Computed values

CSi₃(112̄0) surface (space group R3m), film thickness 5.0 Å by PBE (remark: doubtful: it includes the strain energy of another functional's geometry) -> γ_surf 1.0 J/m²
TaNbC2 (space group R-3m), (11-20) surface, 6.3 Å film by WC (remark: doubtful: it includes the strain energy of another functional's geometry) -> γ_surf 3.6 J/m²
CdZn2Se3 (space group Imm2), (010) surface, 6.2 Å film by Stillinger-Weber (force field) -> γ_surf 0.9 J/m²
ZnMg₅O₆(100) surface (space group C2/m), film thickness 12.7 Å by vdW-DF2 (remark: doubtful: it includes the strain energy of another functional's geometry) -> γ_surf 0.9 J/m²